Within PET-MAD-S 1.6 (machine-learned potential), La3O4At [P4/mmm, no. 123] is found to have a single-crystal elastic constant C44 of 21.27 GPa, a νH of 0.248, a polycrystalline longitudinal sound velocity of 3.677 km s⁻¹, a transverse elastic wave velocity in the polycrystal of 2.128 km s⁻¹ and a ΘD (elastic) of 253.7 K. CdZn3S3Se [R3m] (+1.5% shear strain between [0001] and [11-20]) was studied in DFT (PBEsol), where its lowest optical-branch frequency at the BZ center (negative for an imaginary mode) equals 41.14 1/cm. CsLaTe2 [R3m, no. 160] was studied in DFT (PBEsol), where its long-wavelength index of refraction (isotropic average) equals 2.511. MgGa2GeN4 [Pm] was studied in DFT (PBEsol), where its volume per atom equals 11.6 Å³ per atom.